Within r²SCAN molecular dynamics, the recoil ejection of SiCl from the surface of clean Si(100)-p(2×2) buckled-dimer surface after addition of 3.4 Cl atoms per nm² (9.252 eV center-of-mass recoil of SiCl along the outward normal, with its Si atom 1.94 Å below the highest atom and 3 Si-Si bonds to the substrate, cell area 1.18 nm², T = 0 K, one trajectory) is found to have a rise of the SiCl (at 9.83 fs) of 0.51 Å, a rise of the SiCl (at 20.48 fs) of 1.01 Å, a rise of the SiCl (at 34.36 fs) of 1.55 Å, a rise of the SiCl (at 51.15 fs) of 2.07 Å, a rise of the SiCl (at 69.59 fs) of 2.56 Å and a rise of the SiCl (at 93.03 fs) of 3.05 Å.